blue gold (In2Au), Y at the Au position (Y(Au)), 1 in every 8 substituted / r²SCAN (remark: doubtful) / density of states within about 0.4 eV of the Fermi energy: 0.340 states/eV per atom
RhSrO4 [C2/c] / EV93 / density of states within about 0.4 eV of the Fermi energy: 0.488 states/eV per atom / spin polarisation in the vicinity of the Fermi level: 33.57 % / maximum spin magnetic moment on a single atom: 1.181 μB